Simulation summary

Crystal & System & Functional & Remark & Result \\
\hline
fcc Cu Σ13 (320)[001] symmetric tilt grain boundary containing Ga & one solute atom per 0.69 nm² & RPBE & only its sign in r2SCAN was checked against measurements & Rice-Wang change in cleavage work per impurity atom (negative when embrittling), impurity left in place on cleavage -0.18 eV \\
reaction Mo(N(CH3)2)3* → Mo(N(CH3)2)2* + N(CH3)2* on Mo/Si-terminated tetragonal MoSi2(110) & - & harmonic transition-state theory on optB88-vdW//rev-vdW-DF2 & the same calculation in rev-vdW-DF2 missed its lab check on barriers & base-10 logarithm of the forward reaction rate constant in s⁻¹ at 200 °C 3.0; base-10 logarithm of the forward reaction rate constant in s⁻¹ at 300 °C 4.6; base-10 logarithm of the forward reaction rate constant in s⁻¹ at 400 °C 5.7; log10 of the backward rate constant in site⁻¹ s⁻¹ at 300 °C and unit coverages 4.2 \\
sinoite (disilicon dinitride oxide) & vanadium at the silicon position, charge 0, spin 1/2, about C1 symmetry, nucleus: N with 2 Si at 1.71 to 1.72 Å and 1 V at 1.84 Å, 1.84 Å from the atom with the most spin & PBEsol on HSE06 geometries & - & a$_{iso}$(¹⁴N) -6.24 MHz; dipolar hyperfine coupling T of ¹⁴N (A∥ = A$_{iso}$ + 2T) -1.57 MHz; Voronoi spin population of the atom 0.006 electrons \\
perovskite CaTiO$_{3}$:Zn,La (1 Zn_Ti + 2 La_Ca per 8 f.u.) & lowest arrangement found, stress-free, space group P1 & DFT (PBEsol) & not checked against measurements & lowest zone-center optical phonon frequency of the 40-atom cell without LO-TO splitting 71 cm^-1; Gamma-point frequency of the top optical branch (40-atom cell, nonanalytic term omitted) 778 cm^-1 \\
the first transition state in the aqueous cleavage of the Si-O bond of Si(OSi(OH)3)F2-OSi(OH)3 (a cluster model of SiO2) by water (helped by H3PO4) & 3 further explicit waters, etchant at 1 mol/L, associative path; at this point: Si-O forms & ωB97M-V/SMD//B3LYP-D4 & - & Si–O(leaving group) Wiberg bond index 0.72; intrinsic atomic orbital (IAO) charge on the Si center 2.03 e; leaving O atom charge (IAO) -1.01 e; Wiberg bond order (WBO) of the forming silicon–oxygen bond 0.22 \\
reaction Rh(acac)(cod)* → Rh(CH3C(O)CHC(CH2)O)(cod)* + H* on Rh(211) & acac: acetylacetonate, cod: 1,5-cyclooctadiene & rev-vdW-DF2 & this method missed its lab check & forward activation barrier from the adsorbed reactant 0.39 eV; E$_{TS}$ − E(gas-phase reactant) -3.12 eV \\
Ti$_{54}$W$_{36}$N$_{10}$ with an amorphous structure & melt-quenched, atoms at rest & LDA + Kubo-Greenwood on PBEsol geometries & the same calculation in r2SCAN missed its lab check on glasses; a learned potential made the glass & residual resistivity ρ$_{0}$ 140 μΩ·cm \\
gaseous Si(NH3) & name: amminesilicon & binary-encounter-Bethe (BEB) theory on G0W0 levels//ωB97X-D3(BJ) & not checked against measurements & total electron-impact ionization cross section Q$_{ion}$(8 eV) 0.934 Å²; total electron-impact ionization cross section Q$_{ion}$(10 eV) 2.12 Å²; total electron-impact ionization cross section Q$_{ion}$(12 eV) 3.23 Å²; total electron-impact ionization cross section Q$_{ion}$(15 eV) 4.55 Å²; total electron-impact ionization cross section Q$_{ion}$(20 eV) 6.13 Å²; total electron-impact ionization cross section Q$_{ion}$(30 eV) 7.91 Å² \\